Calculated properties

HSE06-D3(BJ)//r²SCAN+rVV10 gives the ligand transfer F* + BCl3 → Cl* + BFCl2, which hands Cl to a top Ca atom (originally bonded to 7 F) on CaF₂(111) (1.52 nm² cell) (remark: r2SCAN+rVV10 missed its lab check on barriers; a lower path may exist; the saddle may be that of another motion) an E_a from the adsorbed state of 0.31 eV, a transition state energy with respect to the separated reactants of -1.15 eV, a reverse barrier from the adsorbed products of 0.07 eV and an overall energy barrier, desorption included (largest energy rise from any state to any later state) of 0.59 eV. r²SCAN on r²SCAN+rVV10 geometries gives the reaction Si-O + H2O → Si-OH + H-O of one molecule with one Si-O bond in amorphous Si₃₆O₇₅H₆ cell representing SiO₂ with one OH per six silicon atoms (at the bond with the lowest transition state found) (remark: barely checked against measurements; the glass is a bond-switching model; probably about 0.2 eV too low, to judge by coupled cluster on molecules) an E_TS − E(lowest state of the molecule beside the bond) of 0.73 eV. r²SCAN+rVV10 predicts that the etch step (*Si)3Si• + F2(g) → (*Si)3SiF + F(g) (the dangling bond taking F from F2) on Si(111), with one H on each top Si atom (1.15 nm² cell) (remark: this method missed its lab check on barriers; no saddle was found; semilocal DFT tends to lower or remove radicals' barriers) has a reaction barrier relative to the initial structure of the pathway of 0.00 eV. HSE06-D3(BJ)//r²SCAN+rVV10 with a ωB97M-V cluster correction predicts that the etch step (*O)2SiF2 + PF5(g) → (*O)SiF3 + *OPF4 (PF5 breaking the Si-O back bond; once the site has reacted with 1 HF) on OH-terminated amorphous SiO₂ (4.1 OH nm⁻²) (at the Si that starts bonded to F at 1.57, F at 1.58, O at 1.59 and O at 1.61 Å, whose 1.59 Å bond breaks, 1.45 nm² cell) (remark: r2SCAN+rVV10 missed its lab check on barriers; one patch of a glass that a learned potential made; one site of one small amorphous model; the surface is metastable, as it has a lower form) has an E_a (from the adsorbed state) of 1.31 eV, a TS energy relative to isolated reactants of 0.79 eV, a ΔE‡_rev of 1.38 eV and an overall barrier height (largest energy of any state relative to any preceding state) of 1.31 eV. RPBE//r²SCAN+rVV10 gives the etch step *MoO2 + *O → MoO3(g) (the Mo is an adatom, and takes O from the terrace) on Mo(110) with 8.0×10¹⁴ O/cm² on its terrace (1.12 nm² cell) (remark: not checked against measurements; a higher saddle may lie on the way; the saddle may be that of another motion) an E_a of 0.69 eV, a reverse barrier from the adsorbed products of 0.34 eV and an overall energy barrier, desorption included (largest energy rise from any state to any later state) of 3.20 eV. rev-vdW-DF2//r²SCAN+rVV10 predicts that the reaction O-H* + SiMe3(NC4H8) → O-SiMe3* + pyrrolidine (first ligand exchange) on α-phase Al₂O₃(0001) surface after hydroxylation, with an areal density of bridging OH of 15.3 nm⁻² (1.37 nm² cell) (remark: r2SCAN+rVV10 missed its lab check on barriers) has an E_a from the adsorbed state of 2.00 eV, an E_TS relative to separated reactants of 1.22 eV, a reverse barrier from the adsorbed products of 1.97 eV and an overall activation energy, largest rise from any state to a later one, with desorption included of 2.00 eV. rev-vdW-DF2//r²SCAN+rVV10 gives the reaction Cl* + H* → HCl(g) (recombinative desorption) at neighbouring atoms of two dimers in one row (Si-Cl and Si-H) on Si(001)-2×1 with H background coverage around the reaction site and one C surface atom at the nearest like site not bonded to that site (2.36 nm² cell) (remark: r2SCAN+rVV10 missed its lab check on barriers; a lower path may exist) an E_a of 2.74 eV, a reverse barrier from the adsorbed products of -0.13 eV and an overall activation energy, largest rise from any state to a later one, with desorption included of 3.07 eV. rev-vdW-DF2//r²SCAN+rVV10 gives the reaction C4H9S* → C4H9* + S* at a full inhibitor layer of butanethiol (bound by BuSH → C4H9S* + ½ H2; 6.1 per nm²) on clean Cu(111) surface (1.48 nm² cell) (remark: r2SCAN+rVV10 missed its lab check on layers' densities and losses) an E_a of 1.43 eV. optB88-vdW//r²SCAN+rVV10 predicts that the reaction MoO2Br2 → MoOBr2* + O* on bare C54-TiSi₂(001) slab (1.57 nm² cell) (remark: r2SCAN+rVV10 missed its lab check on barriers; a higher saddle may lie on the way; includes a rearrangement of the surface; other bonds change too; the slab has a lower form) has an activation barrier relative to the adsorbed state of 0.33 eV. RPBE//r²SCAN+rVV10 predicts that the etch step CHF3(g) → CHF2 (on 1 O) + F (on 2 Zn) (CHF3 breaking its C-F bond) on bare wurtzite ZnO(10-10) (1.34 nm² cell) (remark: not checked against measurements; a lower path may exist) has an E_a (from the adsorbed state) of 2.04 eV, a TS energy relative to isolated reactants of 2.12 eV, a ΔE‡_rev of 2.47 eV and an overall barrier height (largest energy of any state relative to any preceding state) of 2.12 eV. rev-vdW-DF2//r²SCAN+rVV10 gives the etch step *Ga + *OH + HF(g) → *Ga-F + H2O(g) (HF turning OH into H2O) on slab of GaN(0001) passivated with OH on ¾ of its uppermost Ga atoms and H₂O on the remaining ¼ (1.05 nm² cell) (remark: not checked against measurements; a higher saddle may lie on the way; the polar slab has an unscreened field; the saddle covers only a later part of the step; the surface is metastable, as it has a lower form) an E_TS − E_IS of 0.36 eV, a transition state energy with respect to the separated reactants of -0.56 eV and an overall energy barrier, desorption included (largest energy rise from any state to any later state) of 0.66 eV. optB88-vdW//r²SCAN+rVV10 predicts that the reaction O-H* + GeH4 → O-GeH3* + H2 on amorphous Si₂N₂O slab bearing NH₂ (1.7 nm⁻²), OH (3.4 nm⁻²) and NH (3.4 nm⁻²) (1.18 nm² cell) (remark: r2SCAN+rVV10 missed its lab check on barriers; its edge-sharing tetrahedra may be unusually reactive; one patch of a glass that a learned potential made; the slab has a lower form) has an activation barrier relative to the adsorbed state of 1.47 eV and an E_TS relative to the separated reactants of 1.14 eV. rev-vdW-DF2//r²SCAN+rVV10 predicts that the reaction As (second layer) + Ge (top layer) → As (top layer) + Ge (second layer) (direct exchange between the top two layers; the two bonded atoms swap places directly, with no adatom or vacancy to help) on clean Ge(001)-2×1 (2.56 nm² cell) (remark: not checked against measurements) has an E_a of 1.04 eV and a backward reaction barrier of 1.39 eV. HSE06-D3(BJ)//r²SCAN+rVV10 with a ωB97M-V cluster correction gives the etch step (*N)2(*NH)GeF + HF(g) → (*N)2GeF2···*NH2 (HF adding across the Ge-N back bond (to *NH); Ge in place of the reacting Si atom) on β-Si₃N₄(0001) slab capped with 6.0 NH₂/nm² and 6.0 NH/nm² (1.50 nm² cell) (remark: r2SCAN+rVV10 missed its lab check on barriers; a higher saddle may lie on the way) an E_a (from the adsorbed state) of 1.15 eV, a TS energy relative to isolated reactants of 0.43 eV and a ΔE‡_rev of 0.46 eV. HSE06-D3(BJ)//r²SCAN+rVV10 gives the reaction O-H* + RuO4 → O-RuO3(OH)* on amorphous HfO₂ surface with an OH density of 6.7 nm⁻² (1.19 nm² cell) (remark: r2SCAN+rVV10 missed its lab check on barriers; a structure isn't fully relaxed; one patch of a glass that a learned potential made) an activation barrier relative to the adsorbed state of 1.54 eV. RPBE//r²SCAN+rVV10 gives the ligand transfer F* + TiCl4 → Cl* + TiFCl3, which hands Cl to the added Hf atom (originally bonded to 6 F) on HfF₄(100) carrying one additional HfF₄ formula unit (1.52 nm² cell) (remark: r2SCAN+rVV10 missed its lab check on barriers; a higher saddle may lie on the way) an E_a from the adsorbed state of -0.12 eV, a transition state energy with respect to the separated reactants of 0.52 eV, a reverse barrier from the adsorbed products of 0.14 eV and an overall energy barrier, desorption included (largest energy rise from any state to any later state) of 0.64 eV. r²SCAN+rVV10 gives the reaction O-H* + TiCl4 → O-TiCl3* + HCl (first ligand exchange) on amorphous Ta₂O₅ surface with an OH density of 4.7 nm⁻² (1.27 nm² cell) (remark: this method missed its lab check on barriers; a lower path may exist; one patch of a glass that a learned potential made) an E_a from the adsorbed state of 0.63 eV, an E_TS relative to separated reactants of -0.60 eV, a reverse barrier from the adsorbed products of 0.50 eV and an overall activation energy, largest rise from any state to a later one, with desorption included of 0.63 eV. rev-vdW-DF2//r²SCAN+rVV10 gives the reaction HfCp(OMe)3 → Hf(OMe)3* + C5H5* (HfCp(OMe)3 = (cyclopentadienyl)trimethoxohafnium) on bare W(110) (1.13 nm² cell) (remark: r2SCAN+rVV10 missed its lab check on barriers) an activation barrier relative to the adsorbed state of 1.28 eV and an E_TS relative to the separated reactants of -2.02 eV. rev-vdW-DF2//r²SCAN+rVV10 predicts that the etch step CH3F(g) → CH3 (on 1 O) + F (on 2 In) (CH3F breaking its C-F bond) on clean bixbyite-type In₂O₃(111) (1.78 nm² cell) (remark: not checked against measurements) has an E_a (from the adsorbed state) of 1.57 eV, a TS energy relative to isolated reactants of 1.01 eV and a ΔE‡_rev of 2.94 eV. HSE06-D3(BJ)//r²SCAN+rVV10 predicts that the reaction O-H* + Ru(EtCp)2 → O-Ru(EtCp)* + EtCpH (Ru(EtCp)2 = bis(ethylcyclopentadienyl)ruthenium) at a full inhibitor layer of butylphosphonic acid (bound by BuPO3H2 + OH* → PC4H10O3* + H2O; 1.4 per nm²) on amorphous WO₃ surface bearing 4.1 OH groups per square nanometer, a model of the native oxide on W metal (1.46 nm² cell) (remark: not checked against measurements; from a constrained structure, not a true saddle; its electronic state is in doubt; one patch of a glass that a learned potential made) has an activation barrier relative to the adsorbed state of 1.35 eV. optB88-vdW//r²SCAN+rVV10 gives the reaction C2F3O2* → CF3* + CO2 at a full inhibitor layer of CF3COOH (bound by CF3COOH → C2O2F3* + ½ H2; 6.3 per nm²) on clean Ru(0001) surface (1.57 nm² cell) (remark: r2SCAN+rVV10 missed its lab check on layers' densities and losses; other bonds change too) an E_a of 2.12 eV and an energy change of reaction, with the gaseous product released from the surface of -0.04 eV. r²SCAN+rVV10 predicts that the etch step (*Ge)2(*GeH)GeH + H2(g) → (*Ge)(*GeH)GeH2 + *GeH (H2 breaking the Ge-Ge back bond) on H/Ge(100)-(2×1) with H-Ge-Ge-H dimers (1.28 nm² cell) (remark: this method missed its lab check on barriers) has an E_a (from the adsorbed state) of 2.58 eV, a TS energy relative to isolated reactants of 2.53 eV, a ΔE‡_rev of 1.76 eV and an overall barrier height (largest energy of any state relative to any preceding state) of 2.58 eV. RPBE//r²SCAN+rVV10 gives the etch step (*GeH)(*Si)2SiF + HF(g) → (*GeH)(*Si)SiF2 + *SiH (HF breaking the Si-Si back bond) on Si0.5Ge0.5(100)-(2×1), with one H on each dimer atom (at the Si that starts bonded to F at 1.62, Si at 2.35, Si at 2.36 and Ge at 2.46 Å, whose 2.36 Å bond breaks, 1.22 nm² cell) (remark: r2SCAN+rVV10 missed its lab check on barriers; one random arrangement of the alloy) an E_a (from the adsorbed state) of 1.56 eV, a TS energy relative to isolated reactants of 1.49 eV and a ΔE‡_rev of 1.97 eV. rev-vdW-DF2//r²SCAN+rVV10 gives the reaction Si2H6(g) → SiH3* + SiH3* (dissociative adsorption) at the two atoms of one dimer (bare Si and bare Si) on Si(001)-2×1 with H background coverage around the reaction site and one Sn surface atom at the nearest like site not bonded to that site (2.36 nm² cell) (remark: r2SCAN+rVV10 missed its lab check on barriers) an E_a from the adsorbed state of 0.53 eV, an E_TS relative to separated reactants of 0.10 eV, a backward reaction barrier of 2.59 eV and an energetic span δE, max(E_j − E_i) with state j after state i of 0.53 eV.